Simulation summary

Ge(H₃SiO₄)₂(OH)₃⁻ (aq), trigonal bipyramidal, singlet, ligand bound by 2 O, protonated at O ×6; ligand, in any protonation state: silicate / ωB97M-V/SMD//B3LYP-D4 with no outer waters / smallest Wiberg bond order of the Ge–O bonds to the ligand: 0.55 / WBI_max(Ge–O_ligand): 0.63 / lowest Wiberg index between germanium and a hydroxo ligand: 0.57 / largest Ge–O(hydroxo) Wiberg bond index: 0.72